First-principles data

Calculations on the reaction O-H* + O-InMe2* → (O)2InMe* + CH4 (later ligand exchange; following O-H* + InMe3 → O-InMe2* + CH4; the grafted In is bonded to one O and one OH of the surface) on hydroxylated wurtzite ZnO(0001), with 5.6 bridging OH per nm² (1.08 nm² cell) with rev-vdW-DF2//r2SCAN+rVV10 (remark: r2SCAN+rVV10 missed its lab check on barriers; may be largely strain; the polar slab has an unscreened field) yield an activation barrier from an intermediate of 0.98 eV and an Eb,rev from an intermediate state of 0.76 eV.
Calculations on an Ag-for-Al substitution (Ag_{Al}) in cubic AlSb with HSE06 hybrid DFT (remark: this charge state isn't settled) yield a shortest Ag–Sb separation, defect charge +1 of 2.68 Å and an Ag dopant offset from the lattice site at q = +1 of 0.01 Å.
Calculations on the reaction Ge-Se + HBr → Ge-Br + H-Se of one molecule with one Ge-Se bond in amorphous GeSe2 (at one 2.44 Å bond picked for a low product, with the attacked Ge bonded to 2 Se, and the leaving Se to 2 Ge at an angle of 94° to the bond) with transition-state theory on r2SCAN+rVV10 (remark: not checked against measurements; a learned potential made the glass; leaves out any barrier to the bond's final parting; no tunnelling or back reaction) yield a lg A at 900 °C (prefactor A in s⁻¹, incl. ZPVE contribution) of 12.8.
With r2SCAN ΔSCF on r2SCAN+rVV10 geometries, we obtain for a surface Ga atom (bonded to 3 N, and to N of the adsorbate; level with the adsorbate-free surface's top heavy atom) beside reacted SiH3(NiPr2) (split into C6H16NSi (on Ga and N) and H (on Ga)) on clean GaN(10-10) surface (θ = 1.01 nm⁻²) (remark: its lab check passed, but had no case like this; its calibration, in a metal, may not carry over; other products may be lower) a binding energy Eb of the gallium 2p3/2 level with respect to the vacuum level of the surface without adsorbates (calibrated to one measured line) of 1121.99 eV.
Calculations on the gas-phase ion-pair formation e⁻ + S(OH)(OtBu) → S(OH)⁻ + OtBu⁺ (rearranged) + e⁻ with CCSD(T)//ωB97X-D3(BJ) (remark: not checked against measurements) yield a 0 K thermochemical threshold energy of 7.19 eV.
With r2SCAN molecular dynamics, we obtain for a knocked-on tungsten atom in Se2W (2H, atom with 6 Se neighbours, 150-atom supercell, 0 K, lattice constants from r2SCAN+rVV10, PKA direction ≈3° from [-1010], 38° from the direction to a bonded neighbour, path passing 1.6 Å from the W atom 2.9 Å along it) a maximum kinetic energy of any atom other than the PKA at a recoil energy of 35.7 eV of 7.8 eV, a maximum kinetic energy of any atom other than the PKA at a recoil energy of 39.1 eV of 8.3 eV and a maximum kinetic energy of any atom other than the PKA at a recoil energy of 42.8 eV of 8.9 eV.
With r2SCAN meta-GGA, we obtain for interstitial O near SiO2 on polar Al0.25Ga0.75N faces (5.1 Å into the Al0.25Ga0.75N from interface 2, the N face, (000-1), of Al0.25Ga0.75N against SiO2, bonded to 2 Al + 2 Ga at charge +2, bonded to 3 Al at charge -2) (remark: one site in one model; includes a wider rearrangement of the stack; the defect moves or rebonds away from this site; the same calculation in HSE06 missed its lab check) a Fermi level position above the Al0.25Ga0.75N VBM where the stable charge state changes between +2 and +1 of 0.66 eV and a Fermi level position above the Al0.25Ga0.75N VBM where the stable charge state changes between +1 and 0 of 1.07 eV.
Calculations on a surface Al atom (bonded to 3 O, and to C of the adsorbate; 0.1 Å below the adsorbate-free surface's top heavy atom) beside reacted InMe3 (split into C2H6In (on O) and CH3 (on Al)) on bare a-Al2O3 (θ = 0.90 nm⁻²) with PBEsol ΔSCF on r2SCAN+rVV10 geometries (remark: its lab check passed, but had no case like this; one small patch, and a learned potential made the glass; other products may be lower) yield a ΔBE(Al 2p3/2) vs. the substrate peak of -0.85 eV.
With CCSD(T)//ωB97X-D3(BJ), we obtain for the gas-phase ion-pair formation e⁻ + SiCl2(py) → SiCl2⁻ + pyridine⁺ + e⁻ (py: pyridine) (remark: not checked against measurements) a 0 K thermochemical threshold energy of 9.06 eV.
Calculations on a Si atom (bonded to 4 O at 1.61 to 1.64 Å; 4.3 Å from the defect's centre; 2.5 Å into the amorphous SiO2 from the Si/SiO2 interface at the channel's lower face) at interstitial H (charge -1; 1.8 Å into the amorphous SiO2 from the SiO2/Hf0.5Zr0.5O2 interface nearest the channel's lower face) in a stack of Hf0.5Zr0.5O2/SiO2 bilayer on (001) silicon with r2SCAN ΔSCF on HSE06 geometries (remark: atoms' shifts narrowly missed their lab check; one small model of the interface; the frozen core made Si's shifts 12% too large in test molecules) yield a Si 2p core-level shift relative to the same atom in the defect-free structure of -0.41 eV.
Calculations on SiH3CH3(ads) → SiH2CH3(ads) + H(ads) on Si-terminated PtSi(011), axes b < a < c, at an F precoverage of 5.1 nm⁻² (in-plane cell area 1.58 nm²) with RPBE//rev-vdW-DF2 (remark: not checked against measurements; it may split as it lands) yield a reaction energy for separately adsorbed reactants and products of 0.27 eV.
With r2SCAN meta-GGA, we obtain for trigonal Al3Pd2 (P-3m1) (D513, (11-20) plane sheared toward [0001], other stresses relaxed) (remark: the indices depend on the axes' setting, which may be turned 180° about c from the usual one) a strain along the plane normal under 18.4% shear of 1.2 %, a strain along the plane normal under 19.2% shear of 0.9 % and a strain along the plane normal under 21% shear of 0.2 %.
With HISS, we obtain for O on N's site with added H near the interface of Al2O3 on GaN(0001) (depth 4.1 Å in the GaN, Ga-polar (0001) face against Al2O3, interface 1) (remark: one site in one model; the passivant doesn't stay bonded at the defect; its depth differs with its charge; the same calculation in HSE06 missed its lab check) a Fermi level position above the GaN VBM where the stable charge state changes between +2 and 0 of 3.00 eV.
Calculations on an O atom (bonded to 1 In and 2 Ga; 3.22 Å from the defect) at an O vacancy holding one H (charge +1; as H on metal; the missing O was bonded to 1 In and 2 Ga; nearest metals Ga at 1.6 Å, Ga at 2.0 Å, In at 2.5 Å, Ga at 3.3 Å and Ga at 3.6 Å) in amorphous ternary oxide containing indium and gallium in a mole ratio of 1 to 5 with r2SCAN meta-GGA (remark: such values missed their lab check; a learned potential made the glass) yield a C_Q (e²qQ/h) of ¹⁷O of 5.04 MHz and a quadrupolar asymmetry of 0.23.
Calculations on a C atom (in C4F5; bonded to 2 F and C; C-F 1.31 Å, C-C 1.33 Å) of reacted hexafluorobutadiene (split into C4F5 (on Si) and F (on Si)) on F-terminated Si(100)-(2×1) (one F per dimer atom) (θ = 0.85 nm⁻²) with PBEsol ΔSCF on r2SCAN+rVV10 geometries (remark: its lab check passed, but had no case like this; other products may be lower) yield a binding energy Eb of the carbon 1s level with respect to the vacuum level of the surface without adsorbates (calibrated to one measured line) of 294.73 eV.
Calculations on the reaction (O)2Zr(NMe2)2* + H2O → (O)2Zr(NMe2)(OH)* + HNMe2 (co-reactant's ligand exchange; following O-H* + Zr(NMe2)4 → O-Zr(NMe2)3* + HNMe2 and then O-H* + O-Zr(NMe2)3* → (O)2Zr(NMe2)2* + HNMe2; the grafted Zr is bonded to four O of the surface) on hydroxylated m-ZrO2(-111), OH_br density = 4.5 nm⁻² (br = bridging) (A = 1.33 nm² per surface cell) with r2SCAN+rVV10 (remark: this method missed its lab check on barriers; a higher saddle may lie on the way; the path ends above the lowest product, and the step's own rise may be far lower; the saddle covers only a later part of the step) yield an overall kinetic barrier for reaction and desorption (largest cumulative climb between any state and a later one) of 1.59 eV.
Calculations on a lone hafnium adatom on monolayer WS2 with transition-state theory on PBEsol with r2SCAN+rVV10's prefactor (remark: the same calculation in r2SCAN+rVV10 missed its lab check on barriers; a closer site of lower spin may have been missed; the adatom is metastable, as it's lower once it enters or rearranges the surface; assumes that the spin changes freely along the path; functionals disagree on its spin) yield a single-path hopping rate in the most favorable direction at 25 °C of 28 s⁻¹, a single-path hopping rate in the most favorable direction at 100 °C of 4500 s⁻¹, a single-path hopping rate in the most favorable direction at 250 °C of 1.5e+06 s⁻¹ and a single-path hopping rate in the most favorable direction at 400 °C of 3.6e+07 s⁻¹.
Calculations on P42/nmc tetragonal Hf0.5Zr0.5O2:(Ta,N), Ta on 12.5% of cation sites, N on 6.25% of anion sites (zero stress, one Hf14Zr14Ta4O60N4 special quasirandom structure (SQS)) with r2SCAN meta-GGA (remark: not checked against measurements) yield a min(apc, bpc, cpc) of 5.064 Å, a pseudocubic lattice parameter bpc, with apc ≤ bpc ≤ cpc of 5.086 Å and a largest of the three pseudocubic cell lengths of 5.229 Å.
With ωB97M-V/SMD//B3LYP-D4 with no outer waters, we obtain for the aqueous conversion of [WCl(OH)4(H2O)]⁻ (octahedral, triplet) to [WOCl(OH)2(H2O)]⁻ (trigonal bipyramidal, singlet) (stoichiometry completed with H₂O(l)) (remark: not checked against measurements) a Gibbs energy change under standard-state conditions at 25 °C of 37.9 kJ mol⁻¹.
Calculations on the Zr–Li complex (Zr_{Hf}–Li_{i}) in baddeleyite-type HfO2 (charge +1, atom: O with 1 Li at 1.81 Å, 2 Hf at 2.11 Å and 1 Zr at 2.18 Å, 1.8 Å from the defect) with PBEsol ΔSCF on r2SCAN geometries (remark: such values missed their lab check) yield a ΔEB(O 1s) relative to the same site in the perfect lattice of 0.41 eV and an O 1s binding energy minus its site-averaged value in the defect-free lattice of 0.17 eV.
With rev-vdW-DF2, we obtain for Ni(tmeda) adsorbed on Al-terminated Ni2Al3(10-11) (tmeda: tetramethylethylenediamine) (remark: this method missed its lab check) a formation energy referenced to solid Ni and gas-phase CH4, NH3 and H2 of 3.85 eV.
Calculations on Sc diffusion via vacancies in orthorhombic CMo2 (Pbcn) (on the Mo site, paired with a V_Mo, axes a < c < b) with r2SCAN meta-GGA (remark: this method missed its lab check) yield an Ea for diffusion at constant cv of 2.57 eV.
With PBEsol ΔSCF on r2SCAN+rVV10 geometries, we obtain for a surface Al atom (bonded to 3 N, and to N of the adsorbate; 0.1 Å above the adsorbate-free surface's top heavy atom; Al-N 1.81 to 1.93 Å, Al-adsorbate N 1.93 Å) beside reacted Sn(NMe2)4 (split into C4H12N2Sn (on Al and N), C2H6N (on Al and N) and C2H6N (on Al)) on bare AlN(10-10) (coverage 0.59 per nm²) (remark: its lab check passed, but had no case like this; its calibration, in a metal, may not carry over; other products may be lower) a binding energy Eb of the aluminum 2p3/2 level with respect to the vacuum level of the surface without adsorbates (calibrated to one measured line) of 77.22 eV.
With RPBE ΔSCF on r2SCAN+rVV10 geometries, we obtain for a C atom (bonded to 3 H and Si; one of 3 alike) of intact adsorbed SiMe3(NMe2) on bare Ta(110) (coverage 0.81 per nm²) (remark: not checked against measurements; the hole is probably overscreened in this small cell; a charge-transfer final state, so the main line may lie higher) a core-level C 1s binding-energy shift (relative to C bonded to 3 H and Si in gaseous SiMe3(NMe2), after adding the adsorbate-free surface's work function) of 0.24 eV.